Computed values

compound & space group & case & theory & result \\
\hline
IrNi3Se8 & - & neutral Se vacancy (next to 3 Ni) in a sheet, 36-atom cell & r²SCAN+SOC & density of states within about 0.4 eV of the Fermi level 0.444 states/eV per atom \\
Ag$_{2}$Ca$_{3}$Ge$_{4}$ & C2/m & Sb$_\text{Ge}$ center (3-fold site), 1 of 12 replaced & GAM & density of states within about 0.4 eV of the Fermi level 0.379 states/eV per atom \\
Hf$_{3}$OZr & Pm$\bar{3}$m & N$_\text{O}$ center, dopant: N, 12.5% & r²SCAN+rVV10 & density of states within about 0.4 eV of the Fermi level 0.682 states/eV per atom \\
anti-ThCr2Si2-type BiGd$_{2}$O$_{2}$ & - & F$_\text{O}$ center, dopant: F, 10% & DFT (PBEsol) & density of states within about 0.4 eV of the Fermi level 0.313 states/eV per atom; spin polarisation near the Fermi level -59.12 %; net spin moment of the cell 69.65 μB; largest spin moment on one atom 6.825 μB \\
FeNi$_{4}$Zn$_{3}$ & P4/mmm & Ag$_\text{Ni}$ center (next to 4 Fe, 4 Ni and 4 Zn), dopant: Ag, 6.25% & r2SCAN meta-GGA & density of states within about 0.4 eV of the Fermi level 0.476 states/eV per atom; spin polarisation near the Fermi level -32.68 %; net spin moment of the cell 14.94 μB; largest spin moment on one atom 3.112 μB \\
Ga$_{4}$PdSc & P2$_{1}$/m & - & N12 & density of states within about 0.4 eV of the Fermi level 0.314 states/eV per atom \\
AlPtSc & Pnma & neutral Sc$_\text{Pt}$ center, 24-atom supercell & MS-B86bl & density of states within about 0.4 eV of the Fermi level 0.576 states/eV per atom \\
MgRhZr & Pnma & Cu$_\text{Rh}$ center, 1 of 8 replaced & BEEF-vdW & density of states within about 0.4 eV of the Fermi level 0.638 states/eV per atom \\
Ga$_{2}$LaPd$_{5}$Y & P4/mmm & Si$_\text{Ga}$ center, 1 of 8 replaced & r2SCAN meta-GGA & density of states within about 0.4 eV of the Fermi level 0.461 states/eV per atom \\
MgNiSi & I4/mmm & - & DFT (PBEsol) & density of states within about 0.4 eV of the Fermi level 0.510 states/eV per atom \\
Cu$_{3}$In$_{4}$Mn & I4/mmm & - & PBEsol+SOC & density of states within about 0.4 eV of the Fermi level 0.327 states/eV per atom; largest spin moment on one atom 2.754 μB; largest orbital moment on one atom, in size 0.023 μB \\
AuGeLa & P6$_{3}$/mmc & - & r2SCAN meta-GGA & density of states within about 0.4 eV of the Fermi level 0.448 states/eV per atom \\